First-principles data

Q: What does mBEEF give for RuPu(110) (Pm-3m) (thickness t = 9.4 Å) (remark: doubtful)?
A: The net magnetic moment μ is 2.25 Bohr magnetons per atom.

Q: What does r2SCAN give for AlCo3Ti2(100) (Cmmm) (thickness t = 6.2 Å) (remark: doubtful)?
A: The net magnetic moment μ is 0.19 Bohr magnetons per atom.

Task: estimate the PBEsol result for a slab cut parallel to the (100) plane of GaPd2Mn (~8 Å slab cut parallel to {110} of the tetragonal parent structure, with In occupying the outermost Ga sites).
Answer: net magnetic moment μ 1.07 Bohr magnetons per atom

Task: estimate the r2SCAN result for Ti2Cu3Al (Cmmm).
Answer: net magnetic moment μ 0.28 Bohr magnetons per atom

Q: What does HISS give for FeMn2Ge(110) (F-43m) (thickness t = 8.0 Å)?
A: The net magnetic moment μ is 2.50 Bohr magnetons per atom.

Q: What does r2SCAN+D3(BJ) give for the (100) surface of Cs2ReFBr5 (I4mm) (3.7 Å film) (remark: not the ground state)?
A: The net magnetic moment μ is 0.33 Bohr magnetons per atom.

Task: estimate the r2SCAN+D3(BJ) result for a 2D form of Sn2VSe6 (C2/m) (1-layer-thick film).
Answer: net magnetic moment μ 0.11 Bohr magnetons per atom

Q: What does r2SCAN give for Cu7Co(010) (P21/m) (thickness t = 6.2 Å)?
A: The net magnetic moment μ is 0.24 Bohr magnetons per atom.

Task: estimate the PBEsol result for Mn2TiSe4 (P-1).
Answer: net magnetic moment μ 1.03 Bohr magnetons per atom

Task: estimate the r2SCAN result for Rh2EuGe2 (I4/mmm).
Answer: net magnetic moment μ 1.39 Bohr magnetons per atom

Task: estimate the HSE06 result for VTlF2 (R-3m).
Answer: net magnetic moment μ 0.75 Bohr magnetons per atom

Q: What does PBEsol+SOC give for ReMnSr2Si2 (P-4m2)?
A: The net magnetic moment μ is 0.44 Bohr magnetons per atom.

Q: What does optB86b-vdW give for Rh2CoZrTi2 (I4mm)?
A: The net magnetic moment μ is 0.00 Bohr magnetons per atom.

Q: What does mBEEF give for the (110) surface of Co2Pt3 (I4/mmm) (7.6 Å film)?
A: The net magnetic moment μ is 0.99 Bohr magnetons per atom.

Task: estimate the PBEsol result for NiFe2Se4 (C2/m).
Answer: net magnetic moment μ 0.18 Bohr magnetons per atom

Q: What does r2SCAN+D3(BJ) give for RuLaSbO6 (P312)?
A: The net magnetic moment μ is 0.22 Bohr magnetons per atom.